Calculated properties

## Zr3In in I4/mmm
phonons alone in r2SCAN, at 300 K results
mean free path of electrons at 300 K: 3.7 nm

## IrLaAs in I41md
phonons alone in PBEsol, at 300 K results
mean free path of electrons at 300 K: 1.8 nm

## Zn2PtNi in Pmmm
phonons alone in PBEsol, at 300 K results
mean free path of electrons at 300 K: 30.2 nm

## HfSiAs in P4/nmm
phonons alone in PBEsol, at 300 K results
mean free path of electrons at 300 K: 9.9 nm

## Zr2B2S in P63/mmc
phonons alone in r2SCAN, at 300 K results
mean free path of electrons at 300 K: 30.6 nm

## RuLaGe in P4/nmm
phonons alone in r2SCAN, at 300 K results
mean free path of electrons at 300 K: 2.5 nm

## BeNb2BP in P-6m2
phonons alone in PBEsol, at 300 K results
mean free path of electrons at 300 K: 13.7 nm

## CsCl-type LuCd in Pm-3m
phonons alone in PBEsol, at 300 K results
mean free path of electrons at 300 K: 6.3 nm

## ZrHf2N in P63/mmc
phonons alone in PBEsol, at 300 K results
mean free path of electrons at 300 K: 1.4 nm

## Lu2PI2 in P-3m1
phonons alone in PBEsol, at 300 K results
mean free path of electrons at 300 K: 11.5 nm

## NaAlGe in P4/nmm
phonons alone in PBEsol, at 300 K results
mean free path of electrons at 300 K: 5.7 nm

## β-brass (CuZn) in Pm-3m
phonons alone in r2SCAN, at 300 K results
mean free path of electrons at 300 K: 18.7 nm

## InAgLi2 in F-43m
phonons alone in PBEsol, at 300 K results
mean free path of electrons at 300 K: 13.0 nm

## Cu8KSe2 in Cmmm
phonons alone in PBEsol, at 300 K results
mean free path of electrons at 300 K: 11.7 nm

## TaInSeS in P3m1
phonons alone in PBEsol, at 300 K results
mean free path of electrons at 300 K: 6.1 nm

## CuSe in P63mc
phonons alone in PBEsol, at 300 K results
mean free path of electrons at 300 K: 4.6 nm